Computed values

Ta<sub>4</sub>Cr<sub>3</sub> [P6/mmm, #191], v<sub>Cr</sub><sup>0</sup>, periodic cell with 28 atoms
functional: DFT-PBEsol
density of states within about 0.4 eV of the Fermi level: 1.001 states/eV per atom

MgScCu<sub>4</sub> [F-43m, #216], Sc<sub>Mg</sub><sup>0</sup>, periodic cell with 48 atoms
functional: BEEF-vdW
density of states within about 0.4 eV of the Fermi level: 0.566 states/eV per atom

BaSn<sub>2</sub>Ge [I-42m, #121]
functional: MS-PBEl
density of states within about 0.4 eV of the Fermi level: 0.485 states/eV per atom

TaGe2 [P3212]
functional: AM05
remark: doubtful: the average over energy may be far from the value at the Fermi level itself, and can even change the other way
density of states within about 0.4 eV of the Fermi level: 0.321 states/eV per atom

Hf<sub>2</sub>TaNb<sub>3</sub>N<sub>6</sub> [P3m1, #156], v<sub>N</sub><sup>0</sup> (site 3 of 6), periodic cell with 48 atoms
functional: DFT-r2SCAN
density of states within about 0.4 eV of the Fermi level: 0.272 states/eV per atom

TaNbW<sub>2</sub>C<sub>3</sub> [R3m, #160], v<sub>Ta</sub><sup>0</sup>, periodic cell with 28 atoms
functional: DFT-PBEsol
density of states within about 0.4 eV of the Fermi level: 0.385 states/eV per atom

V<sub>5</sub>Mn<sub>6</sub>Ge [Cmmm, #65]
functional: r²SCAN+rVV10
remark: doubtful
density of states within about 0.4 eV of the Fermi level: 0.467 states/eV per atom
spin polarisation near the Fermi level: 25.29 %
largest spin moment on one atom: 2.973 μB

Ti<sub>6</sub>MoFe [I4/mmm, #139], Ta<sub>Mo</sub>, sublattice concentration 1/4
functional: DFT-HSE06
density of states within about 0.4 eV of the Fermi level: 0.948 states/eV per atom

Hf2WTiC4 [R3m], neutral C vacancy (next to 3 Hf and 3 Ti), 32-atom cell
functional: DFT-r2SCAN
density of states within about 0.4 eV of the Fermi level: 0.254 states/eV per atom

Ti<sub>4</sub>AlC<sub>3</sub> [P6<sub>3</sub>/mmc, #194]
functional: HISS
density of states within about 0.4 eV of the Fermi level: 0.191 states/eV per atom

Sr2Pt4NiGe3 [P-4m2], Ga substituting for Pt (site 2 of 3), 6.25% Ga
functional: DFT-r2SCAN
density of states within about 0.4 eV of the Fermi level: 0.649 states/eV per atom

La<sub>13</sub>Zn<sub>2</sub> [P-1, #2], Au<sub>Zn</sub>, sublattice concentration 1/4
functional: DFT-PBEsol
density of states within about 0.4 eV of the Fermi level: 1.370 states/eV per atom

AuCu3-type NpPd<sub>3</sub>, Pd<sub>i</sub><sup>0</sup>, periodic cell with 32 atoms
functional: DFT-PBEsol
density of states within about 0.4 eV of the Fermi level: 1.823 states/eV per atom
net spin moment of the cell: 0.000 μB
largest spin moment on one atom: 3.241 μB

TaW<sub>3</sub>S<sub>4</sub>Se<sub>4</sub> [Cm, #8]
functional: rVV10
density of states within about 0.4 eV of the Fermi level: 0.300 states/eV per atom

Cu<sub>2</sub>RhSe<sub>4</sub> [P2/m, #10], Cl<sub>Se</sub> (next to 2 Cu and 2 Rh), sublattice concentration 1/16
functional: DFT-r2SCAN
density of states within about 0.4 eV of the Fermi level: 0.426 states/eV per atom

Fe4Co3NiB4 [Amm2], Ru substituting for Fe (site 2 of 3), 1 in 12
functional: DFT (LDA)
density of states within about 0.4 eV of the Fermi level: 1.054 states/eV per atom
spin polarisation near the Fermi level: -21.73 %
net spin moment of the cell: 22.36 μB
largest spin moment on one atom: 1.485 μB

TiCrAs [P-62m, #189], P<sub>As</sub> (next to 6 Cr and 3 Ti), sublattice concentration 1/9
functional: DFT-PBEsol
density of states within about 0.4 eV of the Fermi level: 0.695 states/eV per atom

CrWCN [P3m1, #156], S<sub>N</sub>, sublattice concentration 1/9
functional: DFT-r2SCAN
density of states within about 0.4 eV of the Fermi level: 0.528 states/eV per atom

HfNbRh<sub>6</sub> [P4/mmm, #123]
functional: r²SCAN+D3(BJ)-ATM
density of states within about 0.4 eV of the Fermi level: 0.683 states/eV per atom

Hf<sub>6</sub>Nb<sub>12</sub>Al<sub>11</sub>Hg [Amm2, #38]
functional: r²SCAN+SOC
density of states within about 0.4 eV of the Fermi level: 0.671 states/eV per atom

Ta<sub>2</sub>Ru<sub>3</sub> [I4/mmm, #139]
functional: OFR2
density of states within about 0.4 eV of the Fermi level: 0.675 states/eV per atom

iron [Fm-3m, #225], Li<sub>Fe</sub>, sublattice concentration 1/27
functional: PBEsol+SOC
remark: doubtful
density of states within about 0.4 eV of the Fermi level: 1.409 states/eV per atom
largest spin moment on one atom: 1.247 μB
largest orbital moment on one atom, in size: 0.035 μB

MoVS<sub>4</sub>, Cl<sub>S</sub> (next to 2 Mo and 1 V) in a sheet, sublattice concentration 1/24
functional: DFT-r2SCAN
density of states within about 0.4 eV of the Fermi level: 0.427 states/eV per atom

LaPd<sub>3</sub>RhHg [R3m, #160]
functional: DFT-HSE06
density of states within about 0.4 eV of the Fermi level: 0.366 states/eV per atom

ScNi<sub>2</sub>Cu<sub>4</sub> [I4/mmm, #139], Lu<sub>Sc</sub>, sublattice concentration 1/4
functional: r²SCAN+SOC
density of states within about 0.4 eV of the Fermi level: 0.630 states/eV per atom

Au<sub>3</sub>In<sub>4</sub>Sn<sub>2</sub> [P-3m1, #164], Zn<sub>Sn</sub>, sublattice concentration 1/8
functional: DFT-r2SCAN
density of states within about 0.4 eV of the Fermi level: 0.319 states/eV per atom

Au4InBi [Cmcm]
functional: r²SCAN+SOC
remark: doubtful
density of states within about 0.4 eV of the Fermi level: 0.384 states/eV per atom

ruthenium dioxide [P4<sub>2</sub>/mnm, #136], S<sub>O</sub>, sublattice concentration 1/16
functional: DFT-HSE06
density of states within about 0.4 eV of the Fermi level: 0.253 states/eV per atom

WCr3 [Fm-3m]
functional: LAK
remark: doubtful
density of states within about 0.4 eV of the Fermi level: 0.613 states/eV per atom

Zr3TaS8 [R-3m], neutral S vacancy (next to 1 Ta and 2 Zr), 24-atom cell
functional: optB88-vdW
density of states within about 0.4 eV of the Fermi level: 0.410 states/eV per atom

Ta<sub>2</sub>W<sub>4</sub>Mo [R-3m, #166], Re<sub>W</sub> (next to 3 Mo, 4 Ta and 7 W), sublattice concentration 1/16
functional: DFT-HSE06
density of states within about 0.4 eV of the Fermi level: 0.300 states/eV per atom

FrGaP [Immm, #71], Si<sub>P</sub>, x_Si = 25%
functional: DFT-PBEsol
density of states within about 0.4 eV of the Fermi level: 0.311 states/eV per atom